DFT results

| crystal | space group | system | experimental value | functional | remark | result |
|---|---|---|---|---|---|---|
| tetragonal Ba₂Ca₂Cu₃HgO₈ | P4/mmm | -0.5% equibiaxial strain in (001) | - | GGA-PBE | - | volume 15.4 Å³/atom |
| rhombohedral CoNi₃ | R3̄m | ε_biax = +3% in the (0001) plane, all other strains zero | unstrained CoNi3 (Fm-3m): ordered moment = 1.9 μB (for Co, neutron diffraction) | r²SCAN | - | density of states within about 0.2 eV of the Fermi level 1.170 states/eV per atom; mean Fermi velocity 3.160 10⁵ m/s; spin polarisation near the Fermi level -75.90 %; largest spin moment on one atom 1.941 μB |
| orthorhombic CaHf₂O₆Sn | Amm2 | - | - | vdW-DF | - | energy of formation -3.21 eV/atom |
| cubic Li₂Sn | Fm3̄m | - | - | r²SCAN | - | calculated band gap 0.00 eV |
| trigonal GeSi₃ | P3m1 | - | - | GGA-PBE | - | volume 21.2 Å³/atom |
| trigonal Cr₂Si | P3̄m1 | -2.4% equibiaxial strain in (112̄0) | - | GGA-PBEsol | doubtful | net moment 0.50 μB/atom |
| monoclinic HfO₈Ti₃ | C2/m | uniaxial strain ∥ [001]: +0.8% | - | GFN1-xTB (tight binding) | - | volume 9.7 Å³/atom |
| hexagonal AgBeF₄Na | P6₃ | - | - | r²SCAN | - | volume 13.2 Å³/atom |
| orthorhombic Co₂Mo₃Ni | Cmmm | - | - | GGA-PBEsol | - | volume 12.6 Å³/atom |
| trigonal AlO₄Sb | P3₁21 | external pressure of 1.5 GPa | - | PET-MAD-S 1.6 (machine-learned potential) | - | volume 14.7 Å³/atom |
| MgZnSe2 | P63mc | +1.2% biaxial strain in the (0001) plane | - | DFT-LDA | - | energy relative to the unstrained cell 2.046 meV/atom; mean in-plane stress, positive in tension 1.218 GPa |
| WSO6 | P4/mmm | - | - | GGA-PBE | - | energy of formation -0.84 eV/atom |
| triclinic As₂Cr₂O₇Tl₂ | P1 | - | - | PBE+U | - | lattice constant a 5.348 Å; lattice constant b 5.597 Å; lattice constant c 9.925 Å |
| Zn3HgSeSTe2 | P3m1 | - | - | WC | doubtful: it includes the strain energy of another functional's geometry | energy of formation -0.38 eV/atom |
| rhombohedral AlCr₈Nb₃ | R3m | - | - | GGA-PBE | - | energy of formation -0.07 eV/atom |
| Sn3GeSe8 | P2/m | - | - | PBE+D3(BJ) | - | energy of formation -0.30 eV/atom |
| rhombohedral AsHS₃ | R3̄ | - | - | r²SCAN | doubtful: it includes the strain energy of another functional's geometry | energy of formation 0.29 eV/atom |
| β-MoGe2 | I4/mmm | +1.2% shear strain between [100] and [001] | - | r²SCAN | - | mean distance to the nearest neighbour 2.663 Å; shortest distance from Mo to its first shell of neighbours 2.687 Å; longest distance from Mo to its first shell of neighbours 2.772 Å |
| monoclinic Ba₂BiO₆Ta | C2/m | +0.5% equibiaxial strain in (001) | - | PET-OMAD-S (machine-learned potential) | - | energy relative to the unstrained cell 0.425 meV/atom; mean in-plane stress, positive in tension 0.883 GPa |
| Hf₃SSe₇Ti | - | 2D sheet, isotropic in-plane strain of +4% | - | GGA-PBEsol | - | mean in-plane stress, positive in tension 2.932 N/m |
| rhombohedral InSbSe₃ | R3m | fixed BiSbSe₃ cell | - | GGA-PBEsol | - | mean distance to the nearest neighbour 2.782 Å; mean distance from the In site to its 3 nearest neighbours 2.721 Å |
| tetragonal Ba₂NbO₆P | P4/mmm | - | - | MACE-MPA-0 (machine-learned potential) | doubtful: it relaxed to a cell whose proportions differ from the given one's by over 8% | energy of formation -2.44 eV/atom |
| NaH2As3O9 | P-1 | -0.5% biaxial strain in the (001) plane | - | GGA-PBEsol | - | mean electron mass 0.50 m_e |
| trigonal N₂SiZn | P3m1 | external pressure of 5 GPa | - | PET-OMat-S (machine-learned potential) | - | volume 10.5 Å³/atom |